DFT results

Crystal & System & Functional & Remark & Electron capture cross section by direct multiphonon emission at 300 K for the defect in charge state -2 [cm²] \\
\hline
m-hafnium dioxide & cobalt in an interstitial position (Co$_{\mathrm{i}}$), total magnetization (μB): 1 for q = -2, 0 for q = -3 & HISS + one-dimensional multiphonon theory with HSE06 coupling & one charge is never the lowest (negative U); may be a broken-symmetry spin state; other routes probably dominate; such values missed their lab check badly, and real capture can be far faster & 4.9e-22 \\